Simulation summary

Task: estimate the GGA-PBEsol result for trigonal PtCu5(10-10) (P-3m1) (4.5 Å slab).
Answer: computed band gap 0.00 eV